Simulation summary

## spinel MnFe2O4 (space group Fd-3m)
r2SCAN+U results
mean surface energy of the equilibrium shape: 1.39 J/m²
flatness of the equilibrium shape: 1
elongation of the equilibrium shape: 1
formation energy of a 5 nm particle: -1.704 eV per atom

## Ge2InSc2 (space group P4/mbm)
DFT-r2SCAN results
density: 5.88 g/cm³
energy above competing phases: 70 meV/atom
cohesive energy: 4.29 eV/atom
states at Fermi level: 0.53 per eV per atom

## CuLaO2PY (space group P6_3mc)
DFT-HSE06 results
calculated least direct gap: 1.08 eV
calculated band gap with spin-orbit coupling: 1.07 eV

## Mg2N5Zr3 (space group P6_3/mmc)
DFT-r2SCAN results
shear modulus: 141 GPa
Young's modulus: 343 GPa

## quartz-type gallium arsenate, He_i center
DFT-r2SCAN results
binding energy of one added He atom: -0.56 eV
volume that one added He atom takes up: 11.5 Å³
change of the cell's net moment with one He atom added: 0.00 μB

## Ga7Se10 (space group R32)
r2SCAN+rVV10 results
volume: 25 Å³ per atom

## Ac3S2Si (space group Pmma)
DFT-r2SCAN results
density: 6.98 g/cm³
energy above competing phases: 27 meV/atom
cohesive energy: 5.33 eV/atom
states at Fermi level: 0.31 per eV per atom

## (010)-oriented O16Rb9Sc8 surface (space group Pmm2)
r2SCAN+rVV10 results
surface energy: 0.1 J/m²

## PdSn2 (space group Pa-3)
DFT-r2SCAN results
density: 8.12 g/cm³
energy above competing phases: 130 meV/atom
cohesive energy: 3.75 eV/atom
states at Fermi level: 0.52 per eV per atom

## (100)-oriented Al2AsP surface (space group Pna2_1), against: water
band alignment (HSE06, as a correction to r2SCAN+rVV10) results
margin for making hydrogen at pH 7 by HSE06: 0.63 eV
margin for making oxygen at pH 7 by HSE06: 0.66 eV
limiting margin for splitting neutral water by HSE06 at the most stable face: 0.63 eV

## (104)-oriented MnRu2TiV4 surface (space group P4/mmm)
DFT-r2SCAN results
work function: 4.5 eV

## Ni2Pt3Sc2Ta2 (space group I4/mmm)
DFT-r2SCAN results
shear modulus: 47 GPa
Young's modulus: 130 GPa

## Ga7O28Si8Tc (space group P1)
DFT-r2SCAN results
volume: 11 Å³ per atom

## MnO12Sr4Ti3 (space group Im-3m)
r2SCAN+U results
net moment: 0.0 μB per atom

## Au3N9Ti10 (space group R-3m)
DFT-r2SCAN results
density: 8.26 g/cm³
energy above competing phases: 12 meV/atom
cohesive energy: 6.20 eV/atom
states at Fermi level: 0.40 per eV per atom

## NiAs-type MgTe (space group P63/mmc), (10-12) surface
r2SCAN+rVV10 results
surface energy: 0.6 J/m²